Sb for Si in the film (site 10, with 4 Ti and 2 Si as neighbours) at a contact of amorphous Ti0.50Si0.50 on Si, sample 18 / r²SCAN (VASP, relaxed) / E_seg (bulk → site) -0.605 eV / change in n-type Schottky barrier height -0.0688 eV / ΔV on dopant incorporation 3.35 Å³
Sn replacing Si in atomic layer 2 of the interface between amorphous Ti0.50(Si,Ge)0.50 and Si0.5Ge0.5 (site 1, coordinated to 3 Ge and 1 Si, wide sample 1) / r²SCAN (VASP, relaxed, force limit: 0.01) / E_seg (bulk → site) -0.092 eV / change in n-type Schottky barrier height -0.0196 eV / ΔV on dopant incorporation 6.56 Å³
Ga substituting for Si in plane 4 (site 4, 4 Si neighbors) at the a-Ti0.50Si0.50/Si interface, sample 14 / r²SCAN (VASP, relaxed) / E_seg (bulk → site) -0.693 eV / change in n-type Schottky barrier height 0.541 eV / ΔV on dopant incorporation 1.97 Å³
Se substituting for Si on the film side of the interface between Si and amorphous Ti0.50Si0.50 (sample 11, site 8, coordinated by 7 Ti and 2 Si) / PET-MAD (a learned potential, unrelaxed) / E_seg (bulk → site) -0.468 eV
Se for Si in plane 1 (site 1, with 4 Si as neighbours) at a contact of amorphous Ni0.50Si0.50 on Si, sample 3 / r²SCAN (VASP, relaxed) / E_seg (bulk → site) -1.52 eV / change in n-type Schottky barrier height -0.633 eV / ΔV on dopant incorporation 5.57 Å³
As-for-Si substitution in layer 1 of a-Ti0.50Si0.50/Si interface sample 10 (site 2, NN: 2 Ti + 2 Si) / HSE06+SOC / E_seg (bulk → site) -1.16 eV / change in n-type Schottky barrier height -0.068 eV
Sb for Ge in plane 1 (site 6, with 1 Ti, 1 Ge and 2 Si as neighbours) at a contact of amorphous Ti0.50(Si,Ge)0.50 on Si0.5Ge0.5, wide sample 6 / PET-MAD (a learned potential, unrelaxed) / E_seg (bulk → site) -0.931 eV
In replacing Si in atomic layer 4 of the interface between amorphous Ti0.50(Si,Ge)0.50 and Si0.5Ge0.5 (site 1, coordinated to 2 Ge and 2 Si, wide sample 7) / r²SCAN (VASP, relaxed, force limit: 0.01, spin orbit: False) / E_seg (bulk → site) -0.315 eV / change in n-type Schottky barrier height 0.271 eV / ΔV on dopant incorporation 7.86 Å³
In substituting for Si in plane 3 (site 1, 4 Si neighbors) at the a-Ti0.50Si0.50/Si interface, sample 10 / r²SCAN (VASP, relaxed) / E_seg (bulk → site) -0.289 eV / change in n-type Schottky barrier height 0.348 eV / ΔV on dopant incorporation 6.32 Å³
P for Si in plane 5 (site 1, with 4 Si as neighbours) at a contact of amorphous Ti0.50Si0.50 on Si, sample 17 / HSE06+SOC / E_seg (bulk → site) -0.498 eV / change in n-type Schottky barrier height -1.01 eV
Al substituting for Si in plane 2 (site 3, 4 Si neighbors) at the a-Ti0.33Si0.67/Si interface, sample 1 / r²SCAN (VASP, unrelaxed) / E_seg (bulk → site) -0.837 eV / change in n-type Schottky barrier height 0.283 eV
Sb for Si in plane 1 (site 1, with 2 Pt and 2 Si as neighbours) at a contact of amorphous Pt0.50Si0.50 on Si, sample 2 / r²SCAN (VASP, relaxed, k points: 4, spin orbit: False) / E_seg (bulk → site) -0.836 eV / change in n-type Schottky barrier height -0.103 eV / ΔV on dopant incorporation 14.0 Å³